DFT results

* titanium orthosilicate (Cmmm), at 15 GPa: hybrid DFT (HSE06) calculated Eg (direct) 2.712 eV
* CdCN2 (R-3m): DD-r²SCANH calculated Eg 4.33 eV